formula & symmetry & system & theory & result & experiment \\
\hline
Gd$_2$WO$_6$ & P2$_1$2$_1$2$_1$ & $\mathrm{Cl_{i}}$ & DFT (r2SCAN) & binding energy of one added Cl atom -2.06 eV; volume that one added Cl atom takes up 12.5 Å³; change of the cell's net moment with one Cl atom added 1 μB & - \\
SrMg$_9$Ga$_3$ & C2/m & - & DFT (r2SCAN) & net magnetic moment 0.00 μB per atom & - \\
FeCo$_5$Ga$_2$ & I4/mmm & - & r²SCAN+rVV10 & formation energy -0.14 eV per atom & - \\
Sn$_3$WO$_6$ & R$\bar{3}$ & - & DFT (r2SCAN) & formation energy -1.65 eV per atom & - \\
Tl$_6$TeO$_6$ & R$\bar{3}$ & - & DFT (r2SCAN) & depth of the self-trapped hole's level 0.96 eV; hole self-trapping energy 0.31 eV & - \\
HgPb$_4$ & R$\bar{3}$m & - & r²SCAN+rVV10 & density 11.72 g/cm³; energy above competing phases 10 meV/atom; cohesive energy 2.62 eV/atom; states at Fermi level 0.48 per eV per atom & Hg0.2Pb0.8 (fcc solid solution, Fm-3m): density = 11.8 g/cm³ (X-ray density) \\
ordered TiGe$_{0.5}$Si$_{0.5}$ & P2$_1$/m & (100) face & DFT (r2SCAN) & surface energy 1.64 J/m² & - \\
CaMo6S8 & R-3 & (11-20) surface & DFT (r2SCAN) & adsorption energy of whole CH4 in r2SCAN -0.25 eV & - \\